orthorhombic LuCuO3 in Cmc21, #36
functional: r2SCAN+U
ρ: 8.14 g/cm3
signed distance to the hull of all other phases (positive above): 80 meV/atom
total density of states (TDOS) at EF: 0.07 per eV per atom

orthorhombic Sc5C3As in Pnnm, #58
functional: r2SCAN meta-GGA
remark: the magnetic order is undecided
magnetization M: 0.03 μB per atom

orthorhombic Lu2NiIn2Sn4 in Cmmm, #65, (010) slab, without spin polarization
functional: r2SCAN meta-GGA
specific surface energy: 0.82 J/m2

tetragonal Ge (germanium) in I41/a, #88, (312) slab
functional: r2SCAN meta-GGA
specific surface energy: 0.73 J/m2
measured: Ge (Fd-3m): surface energy 1.06 J/m² ({111} implied)

monoclinic Na2Ba3Pd4O8 in Pm, #6
functional: r2SCAN meta-GGA
magnetization M: 0.00 μB per atom

tetragonal Ni2Pd5Cu4Au in P4/mmm, #123
functional: DFT (PBEsol)
ρ: 11.64 g/cm3
signed distance to the hull of all other phases (positive above): 31 meV/atom
total density of states (TDOS) at EF: 0.84 per eV per atom

orthorhombic Nb5VS8 in Pmna, #53
functional: r2SCAN meta-GGA
largest atomic magnetic moment: 2.09 μ_B
saturation magnetic polarisation Js: 0.00 T
magnitude of the spin polarization at the Fermi level: 0.00 %

GaAsSe in Pnma, (101) surface
functional: r2SCAN meta-GGA
specific surface energy: 0.39 J/m2

orthorhombic BaMgTe2 in Pnma, #62
functional: r2SCAN+rVV10
elastic shear modulus: 19 GPa
E-modulus: 47 GPa

trigonal NiCo3S4 in P-3m1, #164
functional: r2SCAN+rVV10
largest atomic magnetic moment: 1.29 μ_B
saturation magnetic polarisation Js: 0.21 T
magnitude of the spin polarization at the Fermi level: 49 %
E(lowest non-FM order) − E(FM): -78.7 meV per magnetic atom

monoclinic K2Ba2SCl4 in Cm, #8
functional: PET-MAD, harmonic, on a structure that the potential relaxed and DFT didn't
minimum optical mode frequency at Γ from a machine-learning force field (MLFF, imaginary modes negative): 10 cm⁻¹
highest zone-centre mode wavenumber from an ML force field neglecting LO/TO splitting: 236 cm⁻¹
lowest cell-doubling zone-boundary phonon frequency (MLIP, imaginary modes shown as negative): 4 cm⁻¹
largest imaginary phonon frequency from a machine-learning potential (given as negative, 0 if none): 0 cm⁻¹
upper limit of the phonon spectrum predicted by an ML potential: 262 cm⁻¹
⟨ωph⟩ (ML potential): 121 cm⁻¹

orthorhombic Mo2O3 (dimolybdenum trioxide) in Pbcn, #60
functional: r2SCAN+U
atomic volume: 11.6 Å3/atom

Nb3SbS6 in P-6m2
functional: r2SCAN+rVV10
magnetization M: 0.00 μB per atom

Ag2Be2SnS5 in P-3m1
functional: r2SCAN+rVV10
E_f: -0.53 eV/atom

rhombohedral MgCoCuZn2As3 in R-3m, #166
functional: r2SCAN+rVV10
calculated VBM–CBM gap: 0.00 eV

Mn2Sn2O5 in P-1
functional: r2SCAN+U+rVV10
atomic volume: 13.7 Å3/atom